First-principles data

crystal  space group  theory  net spin moment [μ_B/atom]
A15 niobium-germanium  -  DFT-PBE  0.0
WCoCl5  Cmme, No. 67  r2SCAN+U+rVV10  0.0